[DFT (PBE)] TaNb4P5 (P-6m2), +2% biaxial strain in the (0001) plane: theoretical band-gap energy = 0.0 eV
[GW (G₀W₀@PBE)] PbSiC2 (P3m1), -1% biaxial strain in the (10-10) plane: theoretical band-gap energy = 1.2 eV